First-principles data

formula	space group	system	theory	remark	isotropic ²⁷Al hyperfine coupling a [MHz]	axial ²⁷Al hyperfine coupling b (A∥ = a + 2b) [MHz]
wurtzite AlN	P63mc	Ge on Al's site next to S on N's site, charge +1, spin 1/2, about Cs symmetry, nucleus: Al with 4 N at 1.88 to 1.90 Å, 4.92 Å from the atom with the most spin, mean of 2 alike	r2SCAN on HSE06 geometries	this charge is never the stable one; the isotropic part lacks core polarization	17.2	1.02
α-aluminum(III) oxide	R-3c	defect pair of a La substitutional on Al and a Zn substitutional on Al, charge 0, spin 1/2, about C1 symmetry, nucleus: Al with 6 O at 1.85 to 1.98 Å, 1.85 Å from the atom with the most spin	PBEsol on HSE06 geometries	the isotropic part lacks core polarization	-11.8	0.65